DFT results

TiIrRhIn [I4̄m2], Mg_In defect, 1 in 8 | r²SCAN | substitutional energy: -0.23 eV
MgLa3AlS7 [P63], Cl substituting for S (site 3 of 3), 1 in 14 | PET-OMat-S (machine-learned potential) | substitutional energy: -0.08 eV
ZrIrPt2 [P4/mmm], neutral Zr vacancy, 32-atom cell | r²SCAN | average nearest-neighbor outward relaxation at the defect site: -0.050 Å | largest atomic shift in the host crystal: 0.062 Å
Al₇As₂Sb₅ [Cm] | r²SCAN | a-axis length: 7.393 Å | length of lattice vector b: 4.269 Å | c-axis lattice parameter: 24.56 Å